Simulation summary

gas-phase reaction PMe2F → PMe2 + F; PBE0-D3(BJ); bond dissociation enthalpy at 298 K 482.4 kJ/mol; reaction entropy at 298 K and 1 bar 139 J/(mol K)
gas-phase reaction ZnHBr → ZnBr + H; ωB97M(2)//PBE0-D3(BJ); bond dissociation enthalpy at 298 K 331.1 kJ/mol
gas-phase reaction AlEt → Al + Et; CCSD(T)//PBE0-D3(BJ) (remark: not checked against measurements); bond dissociation enthalpy at 298 K 269.1 kJ/mol
gas-phase reaction BPhCl2 → BCl2 + Ph; CCSD(T)//PBE0-D3(BJ) (remark: not checked against measurements); bond dissociation enthalpy at 298 K 496.1 kJ/mol
gas-phase reaction Si(nPr)Cl3 → Si(nPr)Cl2 + Cl; ωB97M-V//PBE0-D3(BJ); bond dissociation enthalpy at 298 K 475.5 kJ/mol; Gibbs energy of reaction at 298 K and 1 bar 433 kJ/mol; Gibbs energy of reaction at 500 K and 1 bar 404 kJ/mol; Gibbs energy of reaction at 700 K and 1 bar 375 kJ/mol
gas-phase reaction TaCl5(NHMe2) → TaCl5 + HNMe2; CCSD(T)//PBE0-D3(BJ) (remark: not checked against measurements); bond dissociation enthalpy at 298 K 133.3 kJ/mol
gas-phase reaction Pt(CO)3(PMe3) → Pt(CO)3 + PMe3; ωB97M(2)//PBE0-D3(BJ) (remark: not checked against measurements); bond dissociation enthalpy at 298 K 120.7 kJ/mol
gas-phase reaction Se(iBu)2 → Se(iBu) + iBu; r2SCAN-D4//PBE0-D3(BJ); bond dissociation enthalpy at 298 K 248.2 kJ/mol